Computed values

At the Boltzmann equation in r2SCAN+U level, Ba2MnTaO6 [I4/mmm] shows a wave-like tunneling fraction of the lattice thermal conductivity at 300 K from the Boltzmann transport equation with r2SCAN+U of 4.67 % and a mean relative phonon linewidth at 300 K (BTE, r2SCAN+U) of 1.70 %.
According to HSE06, Cu3In9Se14 [P1] has a computed E_gap of 1.57 eV.
At the r²SCAN level, CdZn2TeIBr3 [Imm2] shows a bulk modulus B0 of 12 GPa.
At the r2SCAN+D4 with the gap of HSE06 level, α-germanium monoselenide [Pnma] (remark: the shortest wavelength that was tried) shows a shortest anomalous-dispersion wavelength λ_min of a waveguide of 997 nm.
At the r2SCAN+rVV10 level, Ta2W3Ge2Si8 [I4/mmm] shows a magnetic moment of 0.00 Bohr magnetons per atom.
At the Boltzmann transport at a constant relaxation time (r2SCAN's bands fitted to HSE06's, with spin-orbit coupling) level, PdP2 [Pa-3] (temperature: 600, bands: hse06) shows an undoped Seebeck coefficient at 600 K of 147 uV/K.
According to r²SCAN, scandium orthotantalate [P21/c] has a r2SCAN electronic dielectric constant of 4.85.
At the r2SCAN+rVV10 level, In2SbTe [P4/mmm] shows a bulk modulus B0 of 55 GPa.
According to r2SCAN+U, Na4WO5 [P-1] has a bulk modulus B0 of 70 GPa.
According to r2SCAN+U, Bi7ScMo6O30 [R-3] has a magnetic moment of 0.00 Bohr magnetons per atom.
At the r2SCAN+rVV10 level, KMo3Te3 [P63/m] shows a calculated density of 6.39 g/cm³, a ΔE vs. competing phases of -78 meV per atom and a cohesion energy of 4.35 eV/atom.
At the r²SCAN level, a (001)-oriented surface of omeiite (OsAs2) [Pnnm] shows an E_surf of 1.74 J/m².
At the r²SCAN level, AlSnAsO6 [P312] shows an atomic volume of 9.8 Å³/atom.
According to r2SCAN+rVV10, NaCl-type praseodymium monoarsenide has a rigidity modulus of 50 GPa and a modulus of elasticity of 123 GPa.
At the r2SCAN+rVV10 level, MgAl8O12(NO3)2 [P-3] shows a rigidity modulus of 44 GPa and a modulus of elasticity of 112 GPa.
At the PBEsol level, rock salt hafnium mononitride [Fm-3m] shows an electrical resistivity of a square nanowire 8 nm wide at 300 K of 16.9 μΩ-cm.
According to phonons alone in r2SCAN, at 300 K, Y4N3 [R-3m] has a conduction-electron mean free path at 300 K calculated with r2SCAN plus any correction for spin-orbit interaction of 10.7 nm and an intrinsic (phonon-limited) resistivity ρe-ph at T = 300 K (r²SCAN plus SOC correction, if any) of 29.98 μΩ-cm.
At the r²SCAN level, TiTa3Al3 [P-6m2] shows a fully quasi-harmonic mean linear thermal expansivity at T = 300 K computed with r2SCAN of 7.9 ppm/°C and a percentage of the positive CTE contribution offset by negative-Grüneisen modes at 300 K (r2SCAN) of 0.00 %.
According to r²SCAN, the (001) surface of CaTiPd2Bi2 [I-42d] has an ionization energy of 3.96 eV.
At the r²SCAN level, LiAl2VN4 [Cmmm] shows a magnetic moment of 0.00 Bohr magnetons per atom.
At the r²SCAN level, gallium(III) nitride [I432] shows a bulk modulus B0 of 123 GPa. As measured, GaN (hexagonal, P63mc) has a bulk modulus of 188 GPa.
According to r²SCAN, ZnGa2GeN4 [Pmn21] (temperature: 300) has a κL along c at 300 K (r2SCAN-BTE) of 93.61 W/m·K and a lattice thermal conductivity enhancement on isotopic purification at 300 K (r2SCAN) of 9.2 %.
According to PBEsol, VTc [Pm-3m] has a formation energy from the elements of -0.37 eV/atom.
According to r²SCAN, the (110) rutile-type zirconium oxide surface [P42/mnm] has an ionization energy of 7.46 eV.